Simulation summary

Compound, Space group, Method, Result
SrGaAlSe4, #125, r2SCAN+rVV10, theoretical band gap 2.26 eV
L12 ScGa3(1 1 1), #221, r²SCAN, work function 4.27 eV